{"compound": "Ba1 Cs2 H4", "space_group": "#139", "method": "WC", "elastic stiffness constant C13 [GPa]": 6.17, "elastic stiffness constant C33 [GPa]": 30.13, "elastic stiffness constant C44 [GPa]": 5.23, "ν_VRH": 0.273, "longitudinal sound velocity vl (polycrystalline) [km s⁻¹]": 2.731, "transverse acoustic velocity vT in polycrystalline form [km s⁻¹]": 1.526}
{"compound": "Al1 Ba3 F1 O4", "space_group": "#140", "method": "PBEsol", "elastic stiffness constant C13 [GPa]": 62.64, "elastic stiffness constant C33 [GPa]": 158.0, "elastic stiffness constant C44 [GPa]": 50.41, "ν_VRH": 0.296, "longitudinal sound velocity vl (polycrystalline) [km s⁻¹]": 4.914, "transverse acoustic velocity vT in polycrystalline form [km s⁻¹]": 2.646}
{"compound": "PbHgSe2", "space_group": "R3m", "method": "LDA", "elastic stiffness constant C13 [GPa]": 16.43, "elastic stiffness constant C33 [GPa]": 38.42, "elastic stiffness constant C44 [GPa]": 5.11, "ν_VRH": 0.356}
{"compound": "Al1 Bi1 F6", "space_group": "#148", "method": "PBEsol+D3", "remark": "doubtful: it relaxed to a cell whose proportions differ from the given one's by over 8%", "elastic stiffness constant C13 [GPa]": 34.33, "elastic stiffness constant C33 [GPa]": 86.01, "elastic stiffness constant C44 [GPa]": 46.15, "ν_VRH": 0.265, "longitudinal sound velocity vl (polycrystalline) [km s⁻¹]": 3.782, "transverse acoustic velocity vT in polycrystalline form [km s⁻¹]": 2.137}